* Al1 Ga1 In1 N3 (Imm2): DFT-PBE (remark: doubtful) mean electron effective mass 0.26 m_e
* Ge1 Sb2 Se4 (R3m): DFT (LDA) volume 25.0 Å³/atom